- TiInNaF₆ (space group P312, No. 149), O_F center, 1 in 18: GGA-PBEsol substitution energy E_sub 2.3 eV
- Ti3B4 (space group C2/m), Au substituting for Ti (7-fold site), 1 in 15: HSE substitution energy E_sub 3.2 eV